Computed values

crystal; symmetry; method; remark; result
NiNb₂Se₂S₄; C2/m; r2SCAN + SOC; The undoped crystal's own electrons and holes change the coefficient by 10 μV/K or more up to 10²¹ per cm³ at 300 K, up to 10²¹ at 600 K and up to 10²¹ at 900 K, and the second set's often at heavier doping and lower temperature too. Those values, of which some even have their sign reversed, hang on the overlap, and on giving electrons and holes the same relaxation time. r2SCAN can close a real gap. HSE06 gives these bands no gap; "intrinsic thermopower at 300 K -5 μV K⁻¹; intrinsic thermopower at 600 K -13 μV K⁻¹; intrinsic thermopower at 900 K -17 μV K⁻¹"
ordered In₀.₅Al₀.₅Sb; P4̄m2; r2SCAN + SOC; The undoped crystal's own electrons and holes change the coefficient by 10 μV/K or more up to 10¹⁸ per cm³ at 900 K, and the second set's often at heavier doping and lower temperature too. Those values hang on the gap, and on giving electrons and holes the same relaxation time. r2SCAN usually makes a gap too narrow. HSE06 gives these bands a gap of 1.02 eV; "intrinsic thermopower at 600 K -324 μV K⁻¹; intrinsic thermopower at 900 K -230 μV K⁻¹"
Ag₂BaGeS₄; I4̄2m; HSE06 + SOC; -; "a-axis Seebeck coefficient α_a (undoped, T = 900 K) -410 μV K⁻¹; c-axis Seebeck coefficient α_c (undoped, T = 900 K) -454 μV K⁻¹"
AlScCO; P6₃mc; r2SCAN + SOC; -; "a-axis Seebeck coefficient α_a (undoped, T = 900 K) -146 μV K⁻¹; c-axis Seebeck coefficient α_c (undoped, T = 900 K) -274 μV K⁻¹"
NbBr₄ (niobium bromide); C2/m; HSE06 + SOC; -; "undoped Seebeck coefficient along the best-conducting direction at 900 K -1035 μV K⁻¹; intrinsic thermopower along the second most conductive direction at 900 K -443 μV K⁻¹; intrinsic Seebeck coefficient along the least conductive principal axis at 900 K -832 μV K⁻¹"
ordered ZnTe₀.₂₅Se₀.₅S₀.₂₅; I4̄2m; r2SCAN + SOC; -; intrinsic thermopower at 900 K -698 μV K⁻¹
RuSi₄P₄; P1; r2SCAN + SOC; -; "undoped Seebeck coefficient along the best-conducting direction at 900 K -670 μV K⁻¹; intrinsic thermopower along the second most conductive direction at 900 K -180 μV K⁻¹; intrinsic Seebeck coefficient along the least conductive principal axis at 900 K -138 μV K⁻¹"
Ba2Cu2ZrS5; C2/m; HSE06 + SOC; -; "undoped Seebeck coefficient along the best-conducting direction at 600 K -393 μV K⁻¹; undoped Seebeck coefficient along the best-conducting direction at 900 K -331 μV K⁻¹; intrinsic thermopower along the second most conductive direction at 600 K 248 μV K⁻¹; intrinsic thermopower along the second most conductive direction at 900 K 329 μV K⁻¹; intrinsic Seebeck coefficient along the least conductive principal axis at 600 K 339 μV K⁻¹; intrinsic Seebeck coefficient along the least conductive principal axis at 900 K 235 μV K⁻¹"
Ca₂Ni₃O₈ (calcium nickel oxide); C2/m; r2SCAN+U + SOC; The undoped crystal's own electrons and holes change the coefficient by 10 μV/K or more up to 10¹⁹ per cm³ at 900 K, and the second set's often at heavier doping and lower temperature too. Those values hang on the gap, and on giving electrons and holes the same relaxation time. HSE06 gives these bands a gap of 2.47 eV; "undoped Seebeck coefficient along the best-conducting direction at 600 K -480 μV K⁻¹; undoped Seebeck coefficient along the best-conducting direction at 900 K -390 μV K⁻¹; intrinsic thermopower along the second most conductive direction at 600 K 145 μV K⁻¹; intrinsic thermopower along the second most conductive direction at 900 K 71 μV K⁻¹; intrinsic Seebeck coefficient along the least conductive principal axis at 600 K -782 μV K⁻¹; intrinsic Seebeck coefficient along the least conductive principal axis at 900 K -374 μV K⁻¹"
SrIrIn4; Pmma; r2SCAN + SOC; The undoped crystal's own electrons and holes change the coefficient by 10 μV/K or more up to 10²¹ per cm³ at 300 K, up to 10²¹ at 600 K and up to 10²¹ at 900 K, and the second set's often at heavier doping and lower temperature too. Those values hang on the overlap, and on giving electrons and holes the same relaxation time. HSE06 gives these bands no gap; "intrinsic thermopower at 300 K 1 μV K⁻¹; intrinsic thermopower at 600 K 3 μV K⁻¹; intrinsic thermopower at 900 K 6 μV K⁻¹"
Au₃SnP₇ (gold tin phosphide); P2₁/m; HSE06 + SOC; -; "intrinsic Seebeck coefficient along the least conductive principal axis at 300 K 632 μV K⁻¹; intrinsic Seebeck coefficient along the least conductive principal axis at 600 K 315 μV K⁻¹; intrinsic Seebeck coefficient along the least conductive principal axis at 900 K 191 μV K⁻¹"
CaSnS₂ (calcium tin sulfide); P2₁/m; r2SCAN + SOC; The undoped crystal's own electrons and holes change the coefficient by 10 μV/K or more up to 10¹⁸ per cm³ at 900 K, and the second set's often at heavier doping and lower temperature too. Those values hang on the gap, and on giving electrons and holes the same relaxation time. r2SCAN usually makes a gap too narrow. HSE06 gives these bands a gap of 0.81 eV; "undoped Seebeck coefficient along the best-conducting direction at 300 K 299 μV K⁻¹; undoped Seebeck coefficient along the best-conducting direction at 600 K 176 μV K⁻¹; undoped Seebeck coefficient along the best-conducting direction at 900 K 122 μV K⁻¹; intrinsic thermopower along the second most conductive direction at 300 K 192 μV K⁻¹; intrinsic thermopower along the second most conductive direction at 600 K 148 μV K⁻¹; intrinsic thermopower along the second most conductive direction at 900 K 122 μV K⁻¹"